Relaxed structures from a DFT study of the etch step (*Si)SiBr3 + Cl2(g) → *SiCl + SiBr3Cl(g) (Cl2 breaking the last Si-Si back bond; once the site has reacted with 2 Br2) on Si(100)-(2×1), with one Br on each dimer atom

They can include metastable forms, forms that only their symmetry keeps from distorting, and reference structures, such as a clean host or a free molecule. Many lattices were held, and may come from another functional. Learned potentials proposed many of the starting structures, and made any amorphous part.

A slab (10 Br, 16 H and 56 Si atoms), relaxed in r2SCAN+rVV10 with the first 32 atoms held:
82
Lattice="10.8715 0 0 0 10.8715 0 0 0 25" pbc="T T F"
H 0.806 0.806 6.004
H 6.24 0.804 6
H 1.912 1.912 6.004
H 7.349 1.914 6
H 3.524 3.524 6.004
H 8.958 3.522 6
H 4.63 4.63 6.004
H 10.067 4.632 6
H 0.804 6.24 6
H 6.242 6.242 6.004
H 1.914 7.349 6
H 7.348 7.348 6.004
H 3.522 8.958 6
H 8.959 8.959 6.004
H 4.632 10.067 6
H 10.066 10.066 6.004
Si 0 0 6.927
Si 5.436 0 6.927
Si 2.718 2.718 6.927
Si 8.154 2.718 6.927
Si 0 5.436 6.927
Si 5.436 5.436 6.927
Si 2.718 8.154 6.927
Si 8.154 8.154 6.927
Si 4.077 1.359 8.286
Si 9.513 1.359 8.286
Si 1.359 4.077 8.286
Si 6.795 4.077 8.286
Si 4.077 6.795 8.286
Si 9.513 6.795 8.286
Si 1.359 9.513 8.286
Si 6.795 9.513 8.286
Si 8.127 0.028 9.646
Si 5.462 2.688 9.63
Si 10.857 2.735 9.642
Si 8.156 5.43 9.63
Si 2.702 5.465 9.645
Si 0.01 8.146 9.636
Si 2.746 10.846 9.632
Si 5.426 8.148 9.666
Si 1.382 1.354 10.918
Si 4.1 4.076 10.903
Si 9.501 9.517 10.929
Si 9.487 4.092 11.028
Si 6.803 6.766 10.988
Si 6.77 1.352 11.08
Si 1.357 6.823 11.059
Si 4.081 9.515 11.066
Si 2.757 2.727 12.219
Si 0.029 10.857 12.23
Si 5.48 5.317 12.311
Si 8.135 8.191 12.288
Si 8.148 2.736 12.432
Si 10.805 5.492 12.397
Si 5.396 0.005 12.491
Si 2.714 8.176 12.472
Si 1.324 4.005 13.538
Si 9.568 1.307 13.628
Si 4.192 6.726 13.65
Si 9.447 6.899 13.746
Si 3.988 1.453 13.769
Si 6.824 9.482 13.796
Si 1.286 9.587 13.777
Si 6.776 4.028 13.872
Si 0.433 2.286 14.846
Si 2.745 5.313 14.802
Si 2.123 0.581 14.95
Si 5.938 7.606 14.95
Si 8.682 10.438 14.903
Si 7.689 5.946 14.968
Si 10.329 8.72 14.991
Si 5.505 2.507 15.294
Br 5.489 0.285 16.08
Br 1.678 6.547 16.262
Br 3.67 3.889 16.36
Br 10.824 3.134 16.845
Br 8.61 0.333 16.986
Br 2.304 0.203 17.141
Br 8.413 5.896 17.066
Br 5.259 7.881 17.057
Br 6.601 3.116 17.243
Br 10.555 8.601 17.225

A slab (10 Br, 16 H and 56 Si atoms), relaxed in r2SCAN+rVV10 with the first 32 atoms held:
82
Lattice="10.8715 0 0 0 10.8715 0 0 0 25" pbc="T T F"
H 0.806 0.806 6.004
H 6.24 0.804 6
H 1.912 1.912 6.004
H 7.349 1.914 6
H 3.524 3.524 6.004
H 8.958 3.522 6
H 4.63 4.63 6.004
H 10.067 4.632 6
H 0.804 6.24 6
H 6.242 6.242 6.004
H 1.914 7.349 6
H 7.348 7.348 6.004
H 3.522 8.958 6
H 8.959 8.959 6.004
H 4.632 10.067 6
H 10.066 10.066 6.004
Si 0 0 6.927
Si 5.436 0 6.927
Si 2.718 2.718 6.927
Si 8.154 2.718 6.927
Si 0 5.436 6.927
Si 5.436 5.436 6.927
Si 2.718 8.154 6.927
Si 8.154 8.154 6.927
Si 4.077 1.359 8.286
Si 9.513 1.359 8.286
Si 1.359 4.077 8.286
Si 6.795 4.077 8.286
Si 4.077 6.795 8.286
Si 9.513 6.795 8.286
Si 1.359 9.513 8.286
Si 6.795 9.513 8.286
Si 8.127 0.025 9.633
Si -0.001 2.727 9.626
Si 5.445 2.695 9.639
Si 8.154 5.427 9.628
Si 2.708 5.459 9.64
Si 0.026 8.129 9.632
Si 5.415 8.175 9.666
Si 2.739 10.85 9.666
Si 4.077 4.077 10.934
Si 9.512 9.512 10.893
Si 1.359 1.366 10.956
Si 9.513 4.076 10.993
Si 6.796 6.789 10.959
Si 6.77 1.348 11.062
Si 1.381 6.806 11.061
Si 4.077 9.511 11.12
Si 8.138 8.211 12.242
Si 0.016 10.815 12.237
Si 2.665 2.8 12.281
Si 5.489 5.355 12.284
Si 8.219 2.673 12.37
Si 10.806 5.481 12.371
Si 5.394 0.062 12.525
Si 2.758 8.09 12.525
Si 9.528 1.208 13.666
Si 1.212 4.042 13.684
Si 6.946 4.113 13.686
Si 9.496 6.944 13.672
Si 1.348 9.577 13.748
Si 3.975 1.577 13.775
Si 4.175 6.574 13.779
Si 6.806 9.452 13.753
Si 2.175 0.567 14.944
Si 0.366 2.185 14.891
Si 7.783 5.975 14.898
Si 5.973 7.591 14.945
Si 10.396 8.707 14.954
Si 8.63 10.323 14.961
Si 5.442 2.982 15.062
Si 2.714 5.165 15.073
Br 5.906 1.381 16.481
Br 2.251 6.754 16.505
Br 2.679 3.402 16.585
Br 5.47 4.735 16.582
Br 10.328 2.579 16.885
Br 8.664 5.63 16.914
Br 5.566 8.214 17.047
Br 2.587 10.811 17.043
Br 10.679 8.444 17.151
Br 8.364 10.591 17.162

A slab (10 Br, 16 H and 56 Si atoms), relaxed in r2SCAN+rVV10 with the first 32 atoms held:
82
Lattice="10.8715 0 0 0 10.8715 0 0 0 27.5" pbc="T T F"
H 0.806 0.806 6.004
H 6.24 0.804 6
H 1.912 1.912 6.004
H 7.349 1.914 6
H 3.524 3.524 6.004
H 8.958 3.522 6
H 4.63 4.63 6.004
H 10.067 4.632 6
H 0.804 6.24 6
H 6.242 6.242 6.004
H 1.914 7.349 6
H 7.348 7.348 6.004
H 3.522 8.958 6
H 8.959 8.959 6.004
H 4.632 10.067 6
H 10.066 10.066 6.004
Si 0 0 6.927
Si 5.436 0 6.927
Si 2.718 2.718 6.927
Si 8.154 2.718 6.927
Si 0 5.436 6.927
Si 5.436 5.436 6.927
Si 2.718 8.154 6.927
Si 8.154 8.154 6.927
Si 4.077 1.359 8.286
Si 9.513 1.359 8.286
Si 1.359 4.077 8.286
Si 6.795 4.077 8.286
Si 4.077 6.795 8.286
Si 9.513 6.795 8.286
Si 1.359 9.513 8.286
Si 6.795 9.513 8.286
Si 8.147 0.01 9.636
Si 5.465 2.702 9.644
Si 10.846 2.746 9.631
Si 2.688 5.462 9.629
Si 0.028 8.126 9.645
Si 5.431 8.156 9.629
Si 2.735 10.857 9.642
Si 8.149 5.425 9.667
Si 1.352 1.38 10.917
Si 4.076 4.1 10.902
Si 9.517 9.5 10.927
Si 6.766 6.802 10.989
Si 4.092 9.486 11.026
Si 6.823 1.358 11.058
Si 9.517 4.081 11.066
Si 1.352 6.77 11.08
Si 10.857 0.027 12.231
Si 2.726 2.756 12.217
Si 5.317 5.48 12.311
Si 8.192 8.135 12.286
Si 2.735 8.148 12.431
Si 5.493 10.805 12.394
Si 8.178 2.714 12.47
Si 0.007 5.396 12.491
Si 4.004 1.322 13.534
Si 6.727 4.192 13.648
Si 1.308 9.567 13.63
Si 6.901 9.448 13.743
Si 9.588 1.286 13.777
Si 1.456 3.988 13.769
Si 9.483 6.825 13.794
Si 4.028 6.778 13.87
Si 2.288 0.434 14.847
Si 5.313 2.745 14.794
Si 0.582 2.123 14.949
Si 7.607 5.939 14.947
Si 10.438 8.681 14.906
Si 5.946 7.691 14.964
Si 8.721 10.329 14.991
Si 2.51 5.507 15.293
Br 0.287 5.495 16.073
Br 6.549 1.667 16.246
Br 3.902 3.674 16.358
Br 3.132 10.828 16.847
Br 0.331 8.609 16.99
Br 0.199 2.31 17.138
Br 7.888 5.265 17.054
Br 5.89 8.417 17.06
Br 3.115 6.595 17.248
Br 8.6 10.555 17.227

A slab (12 Br, 16 H and 56 Si atoms), relaxed in r2SCAN+rVV10 with the first 32 atoms held:
84
Lattice="10.8715 0 0 0 10.8715 0 0 0 27.5" pbc="T T F"
H 0.806 0.806 6.004
H 6.24 0.804 6
H 1.912 1.912 6.004
H 7.349 1.914 6
H 3.524 3.524 6.004
H 8.958 3.522 6
H 4.63 4.63 6.004
H 10.067 4.632 6
H 0.804 6.24 6
H 6.242 6.242 6.004
H 1.914 7.349 6
H 7.348 7.348 6.004
H 3.522 8.958 6
H 8.959 8.959 6.004
H 4.632 10.067 6
H 10.066 10.066 6.004
Si 0 0 6.927
Si 5.436 0 6.927
Si 2.718 2.718 6.927
Si 8.154 2.718 6.927
Si 0 5.436 6.927
Si 5.436 5.436 6.927
Si 2.718 8.154 6.927
Si 8.154 8.154 6.927
Si 4.077 1.359 8.286
Si 9.513 1.359 8.286
Si 1.359 4.077 8.286
Si 6.795 4.077 8.286
Si 4.077 6.795 8.286
Si 9.513 6.795 8.286
Si 1.359 9.513 8.286
Si 6.795 9.513 8.286
Si 5.476 2.678 9.64
Si 10.858 2.734 9.635
Si 2.69 5.463 9.627
Si 0.005 8.149 9.636
Si 5.42 8.167 9.634
Si 8.132 0.022 9.65
Si 8.158 5.417 9.651
Si 2.736 10.868 9.65
Si 4.08 4.073 10.872
Si 9.508 9.519 10.946
Si 1.356 1.379 10.956
Si 9.485 4.032 11.048
Si 1.347 6.807 11.043
Si 6.775 6.796 10.956
Si 4.12 9.539 11.045
Si 6.808 1.348 11.102
Si 2.8 2.719 12.248
Si 5.432 5.355 12.248
Si 10.867 0.013 12.277
Si 8.144 8.156 12.273
Si 10.811 5.445 12.386
Si 2.706 8.217 12.385
Si 8.158 2.708 12.513
Si 5.447 10.865 12.504
Si 1.341 3.983 13.555
Si 4.171 6.819 13.554
Si 9.423 6.812 13.715
Si 1.337 9.6 13.715
Si 9.58 1.277 13.802
Si 4.106 1.49 13.756
Si 6.652 4.047 13.762
Si 6.882 9.449 13.792
Si 2.281 0.541 14.914
Si 0.554 2.236 14.941
Br 2.556 5.599 14.93
Si 7.605 5.873 14.914
Si 5.921 7.61 14.933
Si 10.469 8.551 14.88
Si 8.768 10.258 15.033
Si 5.037 3.103 15.197
Br 6.411 1.737 16.418
Br 0.298 7.842 16.878
Br 2.737 0.096 17.046
Br 0.132 2.974 16.989
Br 5.204 8.078 16.976
Br 8.023 5.415 17.05
Br 8.634 10.396 17.256
Br 3.947 4.446 18.356
Br 2.701 7.473 19.83
Si 3.98 5.711 20.15
Br 6.037 6.371 20.535
Br 3.232 4.585 21.878

A slab (12 Br, 16 H and 56 Si atoms), relaxed in r2SCAN+rVV10 with the first 32 atoms held:
84
Lattice="10.8715 0 0 0 10.8715 0 0 0 25" pbc="T T F"
H 0.806 0.806 6.004
H 6.24 0.804 6
H 1.912 1.912 6.004
H 7.349 1.914 6
H 3.524 3.524 6.004
H 8.958 3.522 6
H 4.63 4.63 6.004
H 10.067 4.632 6
H 0.804 6.24 6
H 6.242 6.242 6.004
H 1.914 7.349 6
H 7.348 7.348 6.004
H 3.522 8.958 6
H 8.959 8.959 6.004
H 4.632 10.067 6
H 10.066 10.066 6.004
Si 0 0 6.927
Si 5.436 0 6.927
Si 2.718 2.718 6.927
Si 8.154 2.718 6.927
Si 0 5.436 6.927
Si 5.436 5.436 6.927
Si 2.718 8.154 6.927
Si 8.154 8.154 6.927
Si 4.077 1.359 8.286
Si 9.513 1.359 8.286
Si 1.359 4.077 8.286
Si 6.795 4.077 8.286
Si 4.077 6.795 8.286
Si 9.513 6.795 8.286
Si 1.359 9.513 8.286
Si 6.795 9.513 8.286
Si 8.135 0.018 9.633
Si 5.443 2.72 9.638
Si 10.853 2.737 9.621
Si 0.041 8.134 9.639
Si 2.755 10.821 9.613
Si 8.14 5.44 9.665
Si 2.703 5.48 9.652
Si 5.422 8.131 9.67
Si 1.339 1.297 10.851
Si 4.082 4.113 10.946
Si 9.513 9.492 10.901
Si 6.766 1.355 11.032
Si 9.553 4.126 11.031
Si 6.726 6.734 11.054
Si 1.426 6.868 11.102
Si 4.075 9.489 11.06
Si 2.706 2.666 12.101
Si 8.15 8.163 12.237
Si 0.019 10.829 12.227
Si 8.155 2.753 12.333
Si 0.025 5.544 12.437
Si 5.416 10.842 12.429
Si 5.339 5.365 12.499
Si 2.752 8.231 12.594
Si 9.513 1.307 13.537
Si 1.319 3.889 13.495
Si 3.923 1.383 13.625
Si 9.462 6.925 13.729
Si 6.908 9.508 13.712
Si 6.803 3.986 13.795
Si 1.259 9.625 13.858
Si 4.205 6.906 13.993
Si 0.319 2.262 14.776
Si 2.078 0.683 14.937
Si 7.756 5.852 14.925
Si 8.669 10.508 14.878
Si 5.476 2.398 15.041
Si 6.199 7.689 14.99
Si 10.263 8.768 15.024
Br 3.05 4.049 15.059
Br 5.564 0.275 15.924
Br 0.828 6.109 15.864
Si 2.986 6.646 16.041
Br 2.941 8.794 16.565
Br 10.733 3.049 16.788
Br 8.535 0.527 16.925
Br 5.512 3.364 17.05
Br 8.369 5.467 17.024
Br 2.44 0.904 17.147
Br 6.263 8.183 17.171
Br 10.365 8.657 17.263
Br 3.519 5.821 18.036

A slab (12 Br, 16 H and 56 Si atoms), relaxed in r2SCAN+rVV10 with the first 32 atoms held:
84
Lattice="10.8715 0 0 0 10.8715 0 0 0 25" pbc="T T F"
H 0.806 0.806 6.004
H 6.24 0.804 6
H 1.912 1.912 6.004
H 7.349 1.914 6
H 3.524 3.524 6.004
H 8.958 3.522 6
H 4.63 4.63 6.004
H 10.067 4.632 6
H 0.804 6.24 6
H 6.242 6.242 6.004
H 1.914 7.349 6
H 7.348 7.348 6.004
H 3.522 8.958 6
H 8.959 8.959 6.004
H 4.632 10.067 6
H 10.066 10.066 6.004
Si 0 0 6.927
Si 5.436 0 6.927
Si 2.718 2.718 6.927
Si 8.154 2.718 6.927
Si 0 5.436 6.927
Si 5.436 5.436 6.927
Si 2.718 8.154 6.927
Si 8.154 8.154 6.927
Si 4.077 1.359 8.286
Si 9.513 1.359 8.286
Si 1.359 4.077 8.286
Si 6.795 4.077 8.286
Si 4.077 6.795 8.286
Si 9.513 6.795 8.286
Si 1.359 9.513 8.286
Si 6.795 9.513 8.286
Si 8.134 0.02 9.633
Si 5.433 2.711 9.638
Si 8.204 5.4 9.613
Si 0.018 8.114 9.638
Si 5.417 8.173 9.621
Si 2.713 0.014 9.665
Si 0.021 2.733 9.669
Si 2.673 5.451 9.652
Si 4.04 4.072 10.945
Si 6.855 6.815 10.852
Si 9.532 9.514 10.9
Si 6.798 1.389 11.033
Si 4.027 9.473 11.031
Si 1.419 1.43 11.053
Si 9.535 4.079 11.061
Si 1.284 6.728 11.101
Si 5.486 5.448 12.102
Si 10.86 0.008 12.235
Si 8.194 8.136 12.226
Si 5.398 0.001 12.334
Si 8.181 2.739 12.429
Si 2.609 8.13 12.435
Si 2.787 2.816 12.498
Si 10.792 5.405 12.593
Si 4.263 6.835 13.495
Si 6.845 9.514 13.537
Si 6.768 4.231 13.627
Si 9.515 1.248 13.711
Si 1.228 9.567 13.725
Si 4.166 1.354 13.795
Si 9.398 6.897 13.856
Si 1.246 3.95 13.991
Si 5.89 7.836 14.775
Si 2.299 0.402 14.923
Si 7.469 6.078 14.936
Si 8.517 10.357 14.877
Si 0.462 1.958 14.99
Si 5.751 2.68 15.043
Si 10.259 8.766 15.021
Br 4.105 5.109 15.065
Br 2.038 7.327 15.847
Br 7.87 2.587 15.927
Si 1.507 5.169 16.036
Br 10.228 5.217 16.557
Br 5.096 8.294 16.784
Br 7.627 10.485 16.923
Br 2.684 10.658 17.021
Br 4.78 2.648 17.05
Br 7.246 5.715 17.145
Br 10.836 1.899 17.169
Br 10.374 8.667 17.26
Br 2.325 4.645 18.036

A slab (12 Br, 16 H and 56 Si atoms), relaxed in r2SCAN+rVV10 with the first 32 atoms held:
84
Lattice="10.8715 0 0 0 10.8715 0 0 0 25" pbc="T T F"
H 0.81 0.81 6
H 6.24 0.8 6
H 1.91 1.91 6
H 7.35 1.91 6
H 3.52 3.52 6
H 8.96 3.52 6
H 4.63 4.63 6
H 10.07 4.63 6
H 0.8 6.24 6
H 6.24 6.24 6
H 1.91 7.35 6
H 7.35 7.35 6
H 3.52 8.96 6
H 8.96 8.96 6
H 4.63 10.07 6
H 10.07 10.07 6
Si 0 0 6.93
Si 5.44 0 6.93
Si 2.72 2.72 6.93
Si 8.15 2.72 6.93
Si 0 5.44 6.93
Si 5.44 5.44 6.93
Si 2.72 8.15 6.93
Si 8.15 8.15 6.93
Si 4.08 1.36 8.29
Si 9.51 1.36 8.29
Si 1.36 4.08 8.29
Si 6.79 4.08 8.29
Si 4.08 6.79 8.29
Si 9.51 6.79 8.29
Si 1.36 9.51 8.29
Si 6.79 9.51 8.29
Si 8.131 0.005 9.634
Si 2.703 0.053 9.629
Si 10.868 2.75 9.64
Si 2.694 5.442 9.648
Si 0.03 8.092 9.647
Si 5.431 8.164 9.631
Si 5.44 2.699 9.656
Si 8.18 5.405 9.68
Si 9.49 9.457 10.892
Si 4.112 9.606 10.941
Si 1.341 1.414 10.993
Si 4.009 4.031 10.958
Si 6.749 6.758 10.969
Si 6.816 1.373 11.055
Si 9.604 4.095 11.099
Si 1.358 6.737 11.102
Si 2.74 8.272 12.234
Si 10.805 10.857 12.189
Si 5.35 5.364 12.288
Si 8.166 8.089 12.258
Si 5.452 0.011 12.43
Si 8.236 2.705 12.406
Si 2.667 2.777 12.424
Si 0.084 5.357 12.652
Si 4.174 6.991 13.545
Si 6.845 4.131 13.63
Si 1.297 9.568 13.563
Si 9.515 1.205 13.717
Si 4.005 1.379 13.722
Si 6.878 9.456 13.668
Si 9.479 6.821 13.784
Si 1.394 3.898 14.148
Si 2.243 0.357 14.895
Si 5.423 2.826 14.907
Si 7.618 5.955 14.934
Si 5.967 7.695 14.861
Si 10.422 8.673 14.864
Si 8.645 10.253 14.941
Si 0.426 1.916 15.014
Br 2.439 6.939 15.056
Br 4.625 4.688 15.923
Si 2.025 4.587 16.49
Br 6.386 1.769 16.561
Br 10.697 4.966 16.709
Br 2.952 10.356 16.799
Br 5.284 7.98 16.943
Br 10.33 1.633 17.016
Br 0.118 8.348 16.986
Br 7.703 5.491 17.118
Br 8.06 9.993 17.092
Br 2.576 2.669 17.53
Br 2.632 5.935 18.26

A slab (9 Br, 1 Cl, 16 H and 55 Si atoms), relaxed in r2SCAN+rVV10 with the first 32 atoms held:
81
Lattice="10.8715 0 0 0 10.8715 0 0 0 25" pbc="T T F"
H 0.81 0.81 6
H 6.24 0.8 6
H 1.91 1.91 6
H 7.35 1.91 6
H 3.52 3.52 6
H 8.96 3.52 6
H 4.63 4.63 6
H 10.07 4.63 6
H 0.8 6.24 6
H 6.24 6.24 6
H 1.91 7.35 6
H 7.35 7.35 6
H 3.52 8.96 6
H 8.96 8.96 6
H 4.63 10.07 6
H 10.07 10.07 6
Si 0 0 6.93
Si 5.44 0 6.93
Si 2.72 2.72 6.93
Si 8.15 2.72 6.93
Si 0 5.44 6.93
Si 5.44 5.44 6.93
Si 2.72 8.15 6.93
Si 8.15 8.15 6.93
Si 4.08 1.36 8.29
Si 9.51 1.36 8.29
Si 1.36 4.08 8.29
Si 6.79 4.08 8.29
Si 4.08 6.79 8.29
Si 9.51 6.79 8.29
Si 1.36 9.51 8.29
Si 6.79 9.51 8.29
Si 8.14 0.013 9.649
Si 2.705 5.44 9.635
Si 8.167 5.405 9.637
Si 0.022 8.113 9.644
Si 5.424 8.17 9.626
Si 2.707 0.055 9.655
Si 5.452 2.688 9.66
Si 10.857 2.732 9.656
Si 4.042 4.05 10.944
Si 6.807 6.795 10.92
Si 9.52 9.497 10.928
Si 1.37 1.444 11.041
Si 4.106 9.58 10.975
Si 6.81 1.354 11.089
Si 9.469 4.028 11.058
Si 1.352 6.741 11.058
Si 5.455 5.38 12.201
Si 8.161 8.137 12.265
Si 2.754 8.214 12.279
Si 0.002 10.856 12.258
Si 10.808 5.371 12.43
Si 8.154 2.675 12.538
Si 2.693 2.868 12.453
Si 5.455 10.857 12.459
Si 4.275 6.919 13.462
Si 1.361 9.517 13.634
Si 4.026 1.397 13.707
Si 9.447 6.792 13.715
Si 9.534 1.153 13.805
Si 6.705 4.149 13.751
Si 6.888 9.444 13.751
Si 1.038 3.951 13.978
Br 2.749 5.98 14.819
Si 2.298 0.367 14.908
Si 5.958 7.651 14.903
Si 10.513 8.528 14.864
Si 0.486 1.907 15.036
Si 7.635 5.938 14.961
Si 8.745 10.142 14.998
Si 5.307 2.792 15.085
Cl 0.177 4.921 15.742
Br 6.831 1.679 16.241
Br 4.036 3.6 16.724
Br 5.145 7.914 16.946
Br 0.409 8.082 16.904
Br 3.017 10.768 16.95
Br 7.974 5.443 17.1
Br 10.823 1.968 17.2
Br 8.355 9.957 17.202

A slab (9 Br, 1 Cl, 16 H and 55 Si atoms), relaxed in r2SCAN+rVV10 with the first 32 atoms held:
81
Lattice="10.8715 0 0 0 10.8715 0 0 0 25" pbc="T T F"
H 0.81 0.81 6
H 6.24 0.8 6
H 1.91 1.91 6
H 7.35 1.91 6
H 3.52 3.52 6
H 8.96 3.52 6
H 4.63 4.63 6
H 10.07 4.63 6
H 0.8 6.24 6
H 6.24 6.24 6
H 1.91 7.35 6
H 7.35 7.35 6
H 3.52 8.96 6
H 8.96 8.96 6
H 4.63 10.07 6
H 10.07 10.07 6
Si 0 0 6.93
Si 5.44 0 6.93
Si 2.72 2.72 6.93
Si 8.15 2.72 6.93
Si 0 5.44 6.93
Si 5.44 5.44 6.93
Si 2.72 8.15 6.93
Si 8.15 8.15 6.93
Si 4.08 1.36 8.29
Si 9.51 1.36 8.29
Si 1.36 4.08 8.29
Si 6.79 4.08 8.29
Si 4.08 6.79 8.29
Si 9.51 6.79 8.29
Si 1.36 9.51 8.29
Si 6.79 9.51 8.29
Si 8.14 0.009 9.649
Si 10.855 2.725 9.624
Si 2.714 5.451 9.636
Si 0.042 8.124 9.645
Si 2.746 10.857 9.631
Si 5.465 2.705 9.662
Si 8.094 5.445 9.658
Si 5.417 8.167 9.659
Si 1.358 1.341 10.919
Si 4.092 4.105 10.949
Si 9.532 9.498 10.923
Si 9.443 4.046 10.968
Si 6.706 6.788 11.048
Si 6.799 1.345 11.083
Si 1.415 6.797 11.066
Si 4.12 9.557 11.056
Si 2.757 2.697 12.206
Si 10.81 5.388 12.273
Si 8.176 8.152 12.258
Si 0.028 10.847 12.265
Si 2.795 8.212 12.442
Si 5.475 0.002 12.527
Si 8.173 2.693 12.452
Si 5.296 5.434 12.461
Si 1.214 3.867 13.476
Si 9.512 6.785 13.629
Si 9.589 1.259 13.736
Si 4.001 1.442 13.742
Si 6.768 4.111 13.718
Si 1.366 9.56 13.734
Si 7.024 9.524 13.785
Si 4.283 7.122 13.939
Cl 2.077 5.245 14.73
Si 0.496 2.178 14.902
Si 7.789 5.854 14.906
Si 10.481 8.506 14.871
Si 2.217 0.51 14.963
Si 6.294 7.711 15.008
Si 8.89 10.295 14.992
Si 5.347 2.838 15.077
Br 3.175 7.719 15.883
Br 6.433 1.337 16.285
Br 4.468 4.159 16.629
Br 0.232 3.007 16.937
Br 10.837 7.729 16.926
Br 8.215 5.127 16.957
Br 2.718 0.157 17.099
Br 6.251 8.262 17.168
Br 9.08 10.715 17.189

A slab (12 Br, 2 Cl, 16 H and 56 Si atoms), relaxed in r2SCAN+rVV10 with the first 32 atoms held:
86
Lattice="10.8715 0 0 0 10.8715 0 0 0 30" pbc="T T F"
H 0.81 0.81 6
H 6.24 0.8 6
H 1.91 1.91 6
H 7.35 1.91 6
H 3.52 3.52 6
H 8.96 3.52 6
H 4.63 4.63 6
H 10.07 4.63 6
H 0.8 6.24 6
H 6.24 6.24 6
H 1.91 7.35 6
H 7.35 7.35 6
H 3.52 8.96 6
H 8.96 8.96 6
H 4.63 10.07 6
H 10.07 10.07 6
Si 0 0 6.93
Si 5.44 0 6.93
Si 2.72 2.72 6.93
Si 8.15 2.72 6.93
Si 0 5.44 6.93
Si 5.44 5.44 6.93
Si 2.72 8.15 6.93
Si 8.15 8.15 6.93
Si 4.08 1.36 8.29
Si 9.51 1.36 8.29
Si 1.36 4.08 8.29
Si 6.79 4.08 8.29
Si 4.08 6.79 8.29
Si 9.51 6.79 8.29
Si 1.36 9.51 8.29
Si 6.79 9.51 8.29
Si 2.704 0.049 9.627
Si 8.131 0.006 9.635
Si 10.866 2.75 9.638
Si 2.694 5.444 9.647
Si 0.029 8.094 9.648
Si 5.431 8.164 9.633
Si 5.442 2.699 9.655
Si 8.179 5.405 9.68
Si 9.489 9.457 10.896
Si 4.113 9.606 10.946
Si 1.34 1.408 10.984
Si 4.012 4.033 10.954
Si 6.75 6.759 10.974
Si 6.815 1.373 11.057
Si 9.602 4.096 11.098
Si 1.36 6.741 11.101
Si 2.742 8.272 12.242
Si 10.807 10.858 12.19
Si 5.35 5.363 12.292
Si 8.168 8.09 12.265
Si 5.452 0.012 12.437
Si 8.237 2.704 12.408
Si 2.668 2.77 12.404
Si 0.085 5.361 12.643
Si 6.846 4.131 13.633
Si 4.182 6.994 13.554
Si 1.298 9.574 13.568
Si 9.52 1.209 13.719
Si 3.998 1.384 13.721
Si 6.881 9.457 13.675
Si 9.485 6.821 13.791
Si 1.399 3.895 14.114
Si 2.237 0.366 14.903
Si 5.417 2.828 14.909
Si 7.626 5.95 14.939
Si 5.977 7.694 14.874
Si 10.426 8.678 14.87
Si 8.649 10.259 14.943
Si 0.421 1.933 15.024
Br 2.452 6.949 15.078
Br 4.64 4.704 15.934
Si 2.052 4.609 16.42
Br 6.366 1.764 16.565
Br 10.726 5.036 16.599
Br 2.987 10.366 16.792
Br 10.298 1.724 17.022
Br 5.308 7.971 16.963
Br 0.136 8.388 16.995
Br 7.73 5.461 17.118
Br 8.075 10.013 17.096
Br 2.572 2.68 17.467
Br 2.624 5.923 18.274
Cl 0.542 4.513 20.061
Cl 9.953 3.508 21.022

A slab (12 Br, 2 Cl, 16 H and 56 Si atoms), relaxed in r2SCAN+rVV10 with the first 32 atoms held:
86
Lattice="10.8715 0 0 0 10.8715 0 0 0 30" pbc="T T F"
H 0.81 0.81 6
H 6.24 0.8 6
H 1.91 1.91 6
H 7.35 1.91 6
H 3.52 3.52 6
H 8.96 3.52 6
H 4.63 4.63 6
H 10.07 4.63 6
H 0.8 6.24 6
H 6.24 6.24 6
H 1.91 7.35 6
H 7.35 7.35 6
H 3.52 8.96 6
H 8.96 8.96 6
H 4.63 10.07 6
H 10.07 10.07 6
Si 0 0 6.93
Si 5.44 0 6.93
Si 2.72 2.72 6.93
Si 8.15 2.72 6.93
Si 0 5.44 6.93
Si 5.44 5.44 6.93
Si 2.72 8.15 6.93
Si 8.15 8.15 6.93
Si 4.08 1.36 8.29
Si 9.51 1.36 8.29
Si 1.36 4.08 8.29
Si 6.79 4.08 8.29
Si 4.08 6.79 8.29
Si 9.51 6.79 8.29
Si 1.36 9.51 8.29
Si 6.79 9.51 8.29
Si 8.131 0.006 9.633
Si 2.702 0.054 9.629
Si 10.868 2.75 9.64
Si 2.693 5.443 9.648
Si 0.03 8.091 9.647
Si 5.431 8.164 9.63
Si 5.438 2.7 9.656
Si 8.181 5.404 9.681
Si 9.49 9.458 10.891
Si 4.112 9.607 10.94
Si 1.342 1.416 10.995
Si 4.008 4.031 10.959
Si 6.749 6.759 10.969
Si 6.816 1.374 11.054
Si 9.605 4.095 11.101
Si 1.357 6.737 11.103
Si 2.74 8.272 12.232
Si 10.806 10.858 12.187
Si 5.35 5.364 12.286
Si 8.167 8.091 12.256
Si 5.454 0.011 12.428
Si 8.236 2.704 12.407
Si 2.666 2.78 12.429
Si 0.084 5.356 12.656
Si 4.173 6.99 13.542
Si 6.845 4.133 13.628
Si 1.296 9.568 13.561
Si 9.514 1.203 13.717
Si 4.008 1.378 13.72
Si 6.879 9.456 13.666
Si 9.478 6.823 13.783
Si 1.39 3.897 14.161
Si 2.246 0.356 14.891
Si 5.427 2.824 14.906
Si 7.616 5.957 14.932
Si 5.965 7.695 14.858
Si 10.422 8.672 14.864
Si 8.645 10.251 14.943
Si 0.425 1.911 15.014
Br 2.434 6.932 15.048
Br 4.621 4.677 15.93
Si 2.019 4.595 16.512
Br 6.403 1.771 16.555
Br 10.693 4.95 16.747
Br 2.954 10.37 16.801
Br 5.282 7.988 16.936
Br 10.351 1.614 17.019
Br 0.125 8.344 16.981
Br 7.701 5.5 17.115
Br 8.065 9.99 17.094
Br 2.584 2.681 17.583
Br 2.647 5.953 18.258
Cl 0.88 3.033 20.19
Cl 10.672 3.244 21.87
